MEAM (force field) run on Pd5Cu2 (C2/m), (100) surface, 10.9 Å thick finished: surface energy = 1.34 J/m²
PBEsol run on tungsten diphosphide (WP2) (Cmc21), (010) surface, 11.1 Å thick finished: surface energy = 1.71 J/m²
PBEsol run on GaAlO3 (Pmn21), (100) surface, 6.1 Å film (remark: doubtful: the cells may differ in a second way, such as a distortion that only some of them made, so their differences needn't come from the stated change) finished: surface energy = 0.92 J/m²
PBE run on epsilon-FeSi (P213), (001) surface, 8.9 Å film (remark: doubtful) finished: surface energy = 2.36 J/m²
PBE+D3 run on stage-1 LiC6, (10-10) surface, 7.5 Å thick (remark: doubtful: it includes the strain energy of another functional's geometry) finished: surface energy = 4.02 J/m²
LDA run on Cr2In (I4/mmm), (110) surface, 10.6 Å film (remark: doubtful: it includes the strain energy of another functional's geometry) finished: surface energy = 1.83 J/m²
PBEsol+D3(BJ) run on AlBN2 (P3m1), (11-20) surface, 8.6 Å film (remark: doubtful: it includes the strain energy of another functional's geometry) finished: surface energy = 1.45 J/m²
revPBE run on PtHgPb4 (I422), (100) surface, 11.3 Å thick (remark: doubtful: it includes the strain energy of another functional's geometry) finished: surface energy = 0.27 J/m²
r2SCAN run on Zr3WRu2Si3 (Amm2), (010) surface, 17.7 Å thick (remark: doubtful: it includes the strain energy of another functional's geometry) finished: surface energy = 2.62 J/m²
LDA run on B3N2P (Imm2), (100) surface, 8.3 Å film finished: surface energy = 1.33 J/m²
PBE run on RuNiAl2 (P4/mmm), (110) surface, 6.3 Å thick (remark: doubtful: it includes the strain energy of another functional's geometry) finished: surface energy = 1.91 J/m²
r2SCAN run on ordered Al0.4In0.2Ga0.4P0.6As0.4 (Cm), (010) surface, 4.0 Å thick (remark: doubtful: it includes the strain energy of another functional's geometry) finished: surface energy = 0.64 J/m²
PBEsol run on LiIn (Pm-3m), (110) surface, 18.9 Å thick finished: surface energy = 0.48 J/m²
TPSS run on rock-salt rubidium hydride, (110) surface, 8.4 Å thick (remark: doubtful: it includes the strain energy of another functional's geometry) finished: surface energy = 0.23 J/m²
PBEsol run on trigonal dititanium carbide (R-3m), (11-20) surface, 6.1 Å thick finished: surface energy = 3.20 J/m²
PBE run on MgCdZnO3 (Cm), (010) surface, 5.0 Å film (remark: doubtful: it includes the strain energy of another functional's geometry) finished: surface energy = 1.02 J/m²